DFT results

SrAg₂GeS₃Se (P2₁) by TPSS => hole mass (harmonic mean over directions) 0.441 m_e